DFT results

| crystal | functional | remark | k_terrace per path for hopping (T = 25 °C) [s⁻¹] | k_terrace per path for hopping (T = 100 °C) [s⁻¹] | k_terrace per path for hopping (T = 250 °C) [s⁻¹] | k_terrace per path for hopping (T = 400 °C) [s⁻¹] |
|---|---|---|---|---|---|---|
| lone Ru adatom at a step of Au(100) whose edge runs along a close-packed row | transition-state theory on r²SCAN+rVV10 | this method missed its lab check on barriers; the adatom is metastable, as it's lower once it enters or rearranges the surface | 2.2e-05 | 0.064 | 580 | 90000 |